Calculated properties

AuKS [#63], nitrogen-on-sulfur substitution ($\mathrm{N_{S}}$), 1 in every 8 substituted by DFT (PBE) -> total spin magnetic moment of the cell 1 μ_B, maximum spin magnetic moment on a single atom 0.717 μ_B
SnSiO$_{4}$ [#14] by DFT (PBE) -> formation energy per atom -1.9 eV/atom
HZO (110) [#88], 5.4 Å slab by DFT (PBEsol) -> surface energy γ 1.8 J m⁻²
Sn$_{2}$Pb$_{2}$Se$_{5}$S, freestanding sheet by DFT-LDA -> near-Fermi-level density of states (DOS, window half-width ≈ 0.4 eV) 0.298 states/eV per atom, E$_{mix}$ (reference: PbSnSe$_{3}$ and PbSnS$_{3}$ sheets of the same type) 4.972 meV/atom
Ca$_{2}$SrAsBr$_{3}$ [#123] by r2SCAN meta-GGA -> bulk elastic modulus 36 GPa
orthorhombic silver(II) fluoride by PBE+D3 -> near-Fermi-level density of states (DOS, window half-width ≈ 0.4 eV) 0.595 states/eV per atom
NiPtSi$_{2}$ [#31] by DFT (PBEsol) -> formation energy per atom -0.7 eV/atom
TlCsClBr [#99] by HSE06@PBE -> calculated direct band gap 3.692 eV
Ge3Si [C2/m], Bi substituting for Ge (site 3 of 3), 4.17% Bi by DFT (PBEsol) -> a-axis length 13.33 angstrom, b 4.000 angstrom, c-axis lattice parameter 6.954 angstrom, ⟨d⟩ from the doped site to its 4 NNs 2.701 angstrom, atomic volume change ΔΩ/Ω$_{0}$ 2.857 %
Al$_{9}$Sc$_{9}$S$_{2}$N$_{16}$ [#157], distant pair by DFT (PBE) -> calculated largest energy gap near the Fermi level 2.581 eV, calculated energy gap between occupied and unoccupied states 0.000 eV
CdZn$_{3}$S$_{4}$ [#215] by DFT (PBE) -> Debye temperature from elastic constants 309.2 K
CdZnS2 [P63mc], (10-10) surface, 6.9 Å film by HSE06 hybrid DFT -> CBM depth below vacuum 3.9 eV
GeSiO$_{4}$ (110) [#109], 4.3 Å slab by PBE0 -> CBM depth below vacuum 4.6 eV
AlTaTiC [#164], zinc-on-aluminum substitution ($\mathrm{Zn_{Al}}$), 1 in every 8 substituted by optB86b-vdW (remark: doubtful: it includes the strain energy of another functional's geometry) -> substitution energy E$_{sub}$ 0.7 eV
TiWNi4 [C2/m], (100) surface, 11.6 Å film by DFT (PBEsol) -> surface energy γ 2.9 J m⁻²
BaIr2P2 [I4/mmm] by DFT (PBEsol) -> formation energy per atom -0.9 eV/atom
Sb$_{2}$As$_{2}$Se$_{3}$Te$_{3}$ [#8], iodine-on-selenium substitution ($\mathrm{I_{Se}}$) (site 1 of 3), 1 in every 9 substituted by MACE-MPA-0+D3(BJ) (machine-learned potential) -> substitution energy E$_{sub}$ 0.0 eV
GaIn$_{4}$P$_{2}$Sb$_{3}$ [#8] by PET-MAD-S 1.6 (machine-learned potential) -> volume per atom 30 Å³/atom
Zn$_{2}$PdPt (110) [#47], 6.6 Å slab by DFT (PBEsol) -> vacuum work function 5.0 eV
L12 PtNi$_{3}$ (111), 6.2 Å slab by DFT (PBEsol) -> average nearest-neighbor distance 2.502 angstrom, separation of the film's two opposite outermost atomic planes 4.151 angstrom, shortest interatomic distance 2.487 angstrom
NbTaS$_{4}$ [#194] by LAK (remark: doubtful: it includes the strain energy of another functional's geometry) -> formation energy per atom -1.1 eV/atom
InGaAsSb [#156], neutral arsenic vacancy ($\mathrm{V_{As}}$), 36-site supercell, all Δμ = 0 relative to the elemental phases by PBE+D3(BJ) (remark: doubtful: it includes the strain energy of another functional's geometry) -> formation enthalpy 1.6 eV
Cd$_{3}$SSe$_{2}$ [#164], gallium-on-cadmium substitution ($\mathrm{Ga_{Cd}}$) (next to 6 Se), 1 in every 12 substituted by SCAN (remark: doubtful: it includes the strain energy of another functional's geometry) -> substitution energy E$_{sub}$ 0.4 eV
LuYB$_{4}$C$_{4}$ [#83], neutral yttrium-on-lutetium antisite ($\mathrm{Y_{Lu}}$), 40-atom simulation cell by r2SCAN meta-GGA -> mean outward NN displacement Δr around the defect 0.015 angstrom, maximum displacement of a host atom from its unrelaxed position 0.020 angstrom